{"formula": "InGaZnO4 in a low-density amorphous state at 5.24 g/cm³", "case": "In atom (bonded to 4 O; 1.81 Å from the defect) at an O vacancy (charge +2; the missing O was bonded to 1 In, 1 Ga and 1 Zn; nearest metals In at 1.8 Å, Zn at 2.1 Å, Ga at 2.5 Å, Zn at 2.8 Å and Zn at 3.1 Å)", "xc": "r2SCAN", "remark": "such values missed their lab check, which had only other elements; a learned potential made the glass; includes a lasting rearrangement of the glass", "QCC C_Q for In-115 [MHz]": -146, "asymmetry parameter η of the electric field gradient tensor": 0.55}